DFT results

DFT-LDA predicts that the tetragonal Hf₂Co₂Au(100) surface in P4/mbm (3.5 Å thick film) has a magnetization M of 0.2 μB per atom.
GGA-PBEsol predicts that the tetragonal CrNi₅(110) surface in P4/mmm (3.5 Å thick film) has a magnetization M of 0.5 μB per atom.
GGA-PBEsol gives the monoclinic FeCo₆Ga₃(010) surface in P2₁/m (8.0 Å thick film) a magnetization M of 1.0 μB per atom.
r²SCAN predicts that the (11-20) surface of BaOsCoO6 in P312 (5.1 Å film) has a magnetization M of 0.3 μB per atom.
r²SCAN predicts that the tetragonal ScZrRuCo(110) surface in P4mm (9.0 Å thick film) has a magnetization M of 0.2 μB per atom.
HSE12s predicts that hexagonal Co₄PtNi in P6/mmm (remark: doubtful: the cells may be in different spin or electronic states, so their differences needn't come from the stated change) has a magnetization M of 1.6 μB per atom.
DFT-LDA predicts that monoclinic MoInO₄ in P2₁/c has a magnetization M of 0.1 μB per atom.
GGA-PBEsol gives a (110) slab of ScRu₂Bi (t ≈ 9 Å, outermost Ru atoms replaced with Fe) a magnetization M of 0.7 μB per atom.